DFT results

Compound & Space group & System & Method & Surface formation energy [J/m²] \\
\hline
LuAl$_{3}$(0001) & P6$_{3}$/mmc & 9.2 Å thick film & PET-OMat-S (machine-learned potential) & 1.01 \\
NaTl-type LiCd(111) & - & 3.9 Å thick film & PBE & 0.53 \\